Calculations on a (001) film of TiIn (about 10 Å thick ({10-10} on the underlying hexagonal axes), with Ga for the outermost In) with PBEsol+DMFT yield a largest lasting moment of a d shell in the paramagnet of 0.666 μB, a largest instantaneous moment of a d shell of 1.747 μB and a mass enhancement of the quasiparticles of 1.514.
Calculations on a neutral cobalt-site vacancy (V$_{\mathrm{Co}}$) in TbCoC (space group No. 131) (periodic cell with 24 atoms) with PBEsol+DMFT yield a largest lasting moment of a d shell in the paramagnet of 0.832 μB and a largest instantaneous moment of a d shell of 1.606 μB.
Calculations on a (110)-oriented cubic SnPd2Er surface (space group Fm-3m, No. 225) (7.1 Å thick film) with PBEsol+DMFT yield a largest lasting moment of a d shell in the paramagnet of 0.010 μB, a largest instantaneous moment of a d shell of 0.732 μB and a mass enhancement of the quasiparticles of 1.012.
With PBEsol+DMFT, we obtain for Ta$_2$NbVN$_4$ (space group No. 187) a largest lasting moment of a d shell in the paramagnet of 0.055 μB and a largest instantaneous moment of a d shell of 1.685 μB.
With PBEsol+DMFT, we obtain for C15 NbCo$_2$ (space group No. 227) a largest lasting moment of a d shell in the paramagnet of 0.259 μB and a largest instantaneous moment of a d shell of 1.755 μB.
With PBEsol+DMFT, we obtain for Sr$_2$CuO$_3$ (distrontium cuprate) (space group No. 71) a largest lasting moment of a d shell in the paramagnet of 0.140 μB, a largest instantaneous moment of a d shell of 0.759 μB and a mass enhancement of the quasiparticles of 1.611.
Calculations on a (001) slab of NaRuBi$_2$O$_6$ (space group No. 14) (4.0 Å thin film) with PBEsol+DMFT (remark: not the ground state) yield a largest lasting moment of a d shell in the paramagnet of 2.302 μB and a largest instantaneous moment of a d shell of 2.626 μB.
Calculations on ilmenite-type zinc metatitanate with PBEsol+DMFT yield a largest lasting moment of a d shell in the paramagnet of 0.034 μB and a largest instantaneous moment of a d shell of 1.172 μB.
With PBEsol+DMFT, we obtain for the (10-10) surface of ScNi2Sb (space group P63/mmc) (3.6 Å film) a largest lasting moment of a d shell in the paramagnet of 0.080 μB, a largest instantaneous moment of a d shell of 0.966 μB and a mass enhancement of the quasiparticles of 1.263.
Calculations on substitutional niobium on the rhodium site (Nb$_{\mathrm{Rh}}$) in PdRhSe$_3$ (space group No. 148) (1 of 6 replaced) with PBEsol+DMFT yield a largest lasting moment of a d shell in the paramagnet of 0.134 μB and a largest instantaneous moment of a d shell of 1.706 μB.
With PBEsol+DMFT, we obtain for substitutional chlorine on the sulfur site (Cl$_{\mathrm{S}}$) in 1T-vanadium disulfide (1 of 18 replaced) a largest lasting moment of a d shell in the paramagnet of 0.532 μB and a largest instantaneous moment of a d shell of 1.879 μB.
Calculations on a (010) slab of Ag$_2$Cr$_2$SiS$_6$ (space group No. 12) (10.2 Å thin film) with PBEsol+DMFT (remark: not the ground state) yield a largest lasting moment of a d shell in the paramagnet of 3.165 μB and a largest instantaneous moment of a d shell of 3.379 μB.
Calculations on Y8FeSb3Te4 (space group R-3m) with PBEsol+DMFT yield a largest lasting moment of a d shell in the paramagnet of 0.263 μB, a largest instantaneous moment of a d shell of 1.754 μB and a mass enhancement of the quasiparticles of 1.055.
Calculations on Sr$_3$InRhO$_6$ (space group No. 167) with PBEsol+DMFT yield a largest lasting moment of a d shell in the paramagnet of 0.000 μB and a largest instantaneous moment of a d shell of 1.017 μB.
With PBEsol+DMFT, we obtain for the (110) surface of Co4Pt (space group I4/m) (4.0 Å film) a largest lasting moment of a d shell in the paramagnet of 1.690 μB, a largest instantaneous moment of a d shell of 1.915 μB and a mass enhancement of the quasiparticles of 5.115.
Calculations on the (11-20) surface of Co3Al4 (space group R3m) (5.4 Å film) with PBEsol+DMFT yield a largest lasting moment of a d shell in the paramagnet of 1.028 μB, a largest instantaneous moment of a d shell of 1.633 μB and a mass enhancement of the quasiparticles of 2.341.